Crystal & System & Method & Remark & per-cell gain in infrared absorption intensity, given as that of one equally tall line [km/mol] \\
\hline
α-cristobalite SiO2(101) slab bearing 4.9 single silanols (≡Si-OH) per square nanometer of surface & gain peak (mostly the O-H stretch of hydrogen-bonded OH bonded to Ge) in the infrared difference spectrum (after less before, reacting groups only, field normal to the surface, 20 cm-1 line width) of the step Ge-O-H* + HfCl4 → Ge-O-HfCl3* + HCl (earlier: GeCl4 binds at O-H and loses Cl as HCl, then H2O replaces the grafted group's Cl with OH, releasing HCl (three times)), A_cell = 1.6 nm² & r²SCAN+rVV10 & not checked against measurements; the product may have lower forms & 13 \\
bare (110)-oriented Mo & gain peak (mostly the C-H stretch of CH3 bonded to C; the higher in wavenumber of 2 such) in the infrared difference spectrum (after less before, reacting groups only, field normal to the surface, 20 cm-1 line width) of the step SiH3(NiPr2) → SiH3* + NiPr2*, A_cell = 1.1 nm² & r²SCAN+rVV10 & not checked against measurements; the product may have lower forms & 18 \\
NH2/NH-terminated β-Si3N4(0001) (6.0 NH2 nm⁻², 6.0 NH nm⁻²) & gain peak (mostly the antisymmetric N-H stretch of weakly hydrogen-bonded NH2 bonded to Hf and Si) in the infrared difference spectrum (after less before, reacting groups only, field normal to the surface, 20 cm-1 line width) of the step N-H* + HfBr4 → N-HfBr3* + HBr, A_cell = 1.5 nm² & r²SCAN+rVV10 & not checked against measurements; the product may have lower forms & 24 \\
(2×1) Si(001) with H termination everywhere else & gain peak (mostly the symmetric Ge-H stretch of GeH3 bonded to Ge) in the infrared difference spectrum (after less before, reacting groups only, field normal to the surface, 20 cm-1 line width) of the step Ge2H6(g) → GeH3* + GeH3* (at the two atoms of one dimer (bare Si and bare Ge)), A_cell = 2.4 nm² & r²SCAN+rVV10 & not checked against measurements; the product may have lower forms & 58 \\
clean Si0.5Ge0.5(001)-2×1 & gain peak (mostly the Ge-H stretch of GeH3 bonded to Si) in the infrared difference spectrum (after less before, reacting groups only, field normal to the surface, 20 cm-1 line width) of the step GeH4(g) → GeH3* + H* (at the two atoms of one dimer (bare Si and bare Si)), 2.5 nm² cell & r²SCAN+rVV10 & not checked against measurements; the product may have lower forms & 29 \\